Computed values

Q: What does HSE06 hybrid DFT give for a vacancy of N in wurtzite AlN (space group P63mc) (net spin 0 μB at charge -1 and 1 μB at charge -2) (remark: the spin is unsure; a lower electronic state was found; such values missed their lab check)?
A: The PL band width W(0 K) for hole capture by the -2 state is 0.47 eV.

Task: estimate the RPBE//r²SCAN+rVV10 result for the reaction SiH4(g) → SiH3* + H* (dissociative adsorption) at two bonded surface atoms (bare Si and bare Si) on otherwise H-terminated Si(110) (slab model with a 1.25 nm² lateral cell) (remark: not checked against measurements).
Answer: binding energy before reaction (negative if bound) 0.14 eV and product energy referenced to the separated reactants -1.68 eV

Q: What does PBEsol ΔSCF on r²SCAN+rVV10 geometries give for an N atom (in C6H16NSi; bonded to 2 C and Si) of reacted SiH3(NiPr2) (split into C6H16NSi (on Cu) and H (on Cu)) on clean Cu(111) surface (adsorbed at an areal density of 1.14/nm²) (remark: its lab check passed, but had no case like this; other products may be lower)?
A: The N 1s core-level binding energy (CLBE, Fermi-level reference, aligned to one measured peak) is 398.00 eV.

Task: estimate the RPBE on rescaled rev-vdW-DF2 geometries result for one sulfur atom incorporated on the molybdenum sublattice of tetragonal MoSi2 at 5.0 Å below the silicon-terminated (112) face (sulfur relaxes away from the ideal site) (remark: the same calculation in rev-vdW-DF2 missed its lab check on pure metals).
Answer: S_Mo defect formation energy with chemical potentials from gas-phase H2S minus H2 for S and the elemental solid for Mo 5.13 eV

Q: What does r²SCAN-D4//ωB97X-D3(BJ) give for the gas-phase dissociative electron attachment e⁻ + GeMe2(NH2)2 → GeMe(NH2)2 + CH3⁻ (remark: not checked against measurements)?
A: The thermochemical reaction threshold ΔE(0 K) is 3.13 eV.

Task: estimate the HSE06 hybrid DFT result for interstitial C in monoclinic HfO2 (space group P21/c) (net spin 0 μB at charge +2 and 1 μB at charge +1) (remark: such values missed their lab check).
Answer: structural relaxation energy of the q = +2 state from the atomic positions of the q = +1 state 1.67 eV, electron–phonon coupling strength (Huang–Rhys factor) in charge state +2, from the geometry of charge state +1 39, ħΩ (charge +2, +2/+1 configuration coordinate) 39 meV, structural relaxation energy of the q = +1 state from the atomic positions of the q = +2 state 1.37 eV, electron–phonon coupling strength (Huang–Rhys factor) in charge state +1, from the geometry of charge state +2 31 and ħΩ (charge +1, +2/+1 configuration coordinate) 39 meV

Q: What does DD-PBE0 on HSE06 geometries give for W at the Si position (WSi) in 4H-SiC (space group #186) (4H polytype, charge 0, spin 1, on the quasi-cubic site of Si, about C3v symmetry, nucleus: W with 4 C at 2.02 to 2.07 Å, part of the defect and with the most spin) (remark: transition-metal guests' couplings missed their lab check; the orbital term is left out, and may be large; the isotropic part lacks core polarization)?
A: The dipolar hyperfine constant T(¹⁸³W) (A∥ = A_iso + 2T) is 4.46 MHz.

Task: estimate the RPBE + Boltzmann transport with electron-phonon scattering result for CaHg2 (space group #191) (remark: the same calculation in r2SCAN missed its lab check on Hall coefficients for a constant mean free path).
Answer: ordinary R_H at 295 K (H ∥ a, low-field limit, negative if electron-like) 0.779 ×10⁻¹⁰ m³/C, initial slope dρ_H/dB of the ordinary Hall resistivity at 295 K for B ∥ c (negative if electron-like) 1.63 ×10⁻¹⁰ m³/C, orientationally averaged weak-field ordinary Hall coefficient at 295 K 1.06 ×10⁻¹⁰ m³/C and Hall mobility μ_H limited by electron-phonon scattering (T = 295 K, from orientationally averaged quantities) 3.2 cm2/V·s

Task: estimate the r²SCAN-D4//ωB97X-D3(BJ) result for the electron-attachment-induced fragmentation of vapor-phase SiOCl2 into SiCl2⁻ and neutral O (remark: not checked against measurements).
Answer: thermochemical reaction threshold ΔE(0 K) 4.28 eV

Task: estimate the r²SCAN ΔSCF result for the C-C pair (CAl–CO) in corundum (Al2O3) (charge -1, atom: C with 1 C at 1.32 Å and 2 O at 1.43 to 1.46 Å, part of the defect) (remark: such values missed their lab check).
Answer: initial-state contribution to the C 1s core-level shift relative to substitutional C on the Al site in charge state +1 -4.46 eV

Q: What does ωB97M-V//ωB97X-D3(BJ) give for the gas-phase electron-impact dissociative ionization e + ZrOI → ZrO⁺ + I + 2e (remark: not checked against measurements)?
A: The thermochemical reaction threshold ΔE(0 K) is 9.98 eV.

Task: estimate the HSE06 hybrid DFT result for a Si dangling bond (backed by three Si, a centre of the Pb family) with P in place of the Si near the interface of Si4O5N2 on Si(001) (located in Si, interface 1 at a distance of 0.9 Å) (remark: one site in one model; shallow levels aren't counted).
Answer: equilibrium charge state for any Fermi level position in the Si gap 0.00 e